Calculated properties

With HSE06, we obtain for Ti2ON (P4/mmm, #123) a highest Ti on-site moment magnitude within atom-centered spheres of 0.74 μB.